With r2SCAN+rVV10, we obtain for IrPtTe3 (space group R-3m, rhombohedral) an elastic shear modulus of 28 GPa and a Young modulus of 74 GPa. Calculations on AgNa2P (space group Cmcm, orthorhombic) with DFT-r2SCAN yield an elastic shear modulus of 19 GPa and a Young modulus of 48 GPa. With DFT-r2SCAN, we obtain for tetragonal YOF (space group P4/nmm) an elastic shear modulus of 57 GPa and a Young modulus of 150 GPa. With r2SCAN+rVV10, we obtain for K2PtCl6-type K2SiH6 an elastic shear modulus of 14 GPa and a Young modulus of 34 GPa. Calculations on Dy6Pt2O (space group P21/c) with DFT-r2SCAN yield an elastic shear modulus of 26 GPa and a Young modulus of 69 GPa. With r2SCAN+rVV10, we obtain for BiSc2Te (space group P6_3/mmc, hexagonal) an elastic shear modulus of 39 GPa and a Young modulus of 99 GPa. Calculations on Sr2InAl3 (space group Cm) with DFT-r2SCAN yield an elastic shear modulus of 33 GPa and a Young modulus of 80 GPa. With r2SCAN+U, we obtain for MnNiTb2O6 (space group P2_1/c, monoclinic) an elastic shear modulus of 92 GPa and a Young modulus of 239 GPa. Calculations on AuHf2 (space group I4/mmm, tetragonal) with DFT-r2SCAN yield an elastic shear modulus of 66 GPa and a Young modulus of 171 GPa. Calculations on NiFe4 (space group Fmmm, orthorhombic) with DFT-r2SCAN yield an elastic shear modulus of 55 GPa and a Young modulus of 149 GPa. Calculations on thortveitite-type Ca2As2O7 (space group C2/m) with r2SCAN+rVV10 yield an elastic shear modulus of 38 GPa and a Young modulus of 101 GPa. Calculations on 4H-Ag with DFT-r2SCAN yield an elastic shear modulus of 29 GPa and a Young modulus of 80 GPa. In the lab, Ag (Fm-3m) shows a shear modulus of 27 GPa and a Young's modulus of 81 GPa. With DFT-r2SCAN, we obtain for Sc5Ni2Sb (space group I4/mcm) an elastic shear modulus of 24 GPa and a Young modulus of 66 GPa. Calculations on alpha-AlLi3H6 with r2SCAN+rVV10 yield an elastic shear modulus of 26 GPa and a Young modulus of 64 GPa. With DFT-r2SCAN, we obtain for Sr2Pd2Ge (space group Fdd2) an elastic shear modulus of 24 GPa and a Young modulus of 63 GPa. With DFT-PBEsol, we obtain for BiTi2 (space group I4/mmm, tetragonal) an elastic shear modulus of 21 GPa and a Young modulus of 58 GPa. Calculations on Zn2Pd2Sr (space group I4/mmm, tetragonal) with DFT-r2SCAN yield an elastic shear modulus of 30 GPa and a Young modulus of 80 GPa. Calculations on YLiF4 (space group I4_1/a, tetragonal) with DFT-r2SCAN yield an elastic shear modulus of 34 GPa and a Young modulus of 90 GPa. In experiments on it, the shear modulus is 32 GPa and the Young's modulus is 75 GPa. With DFT-r2SCAN, we obtain for V4Mg2O9 (space group C2/c, monoclinic) an elastic shear modulus of 92 GPa and a Young modulus of 238 GPa. With DFT-r2SCAN, we obtain for ScLiSi2 (space group Pnma, orthorhombic) an elastic shear modulus of 45 GPa and a Young modulus of 111 GPa. With r2SCAN+rVV10, we obtain for In4Sb2S9 (space group P-3c1, trigonal) an elastic shear modulus of 25 GPa and a Young modulus of 67 GPa. Calculations on In2Y4O (space group P2_1/m, monoclinic) with DFT-r2SCAN yield an elastic shear modulus of 30 GPa and a Young modulus of 76 GPa. With DFT-r2SCAN, we obtain for Au4Ag2Sr (space group I4/mmm, tetragonal) an elastic shear modulus of 25 GPa and a Young modulus of 68 GPa. Calculations on TaHfN2 (space group Pbcm, orthorhombic) with DFT-r2SCAN yield an elastic shear modulus of 185 GPa and a Young modulus of 463 GPa.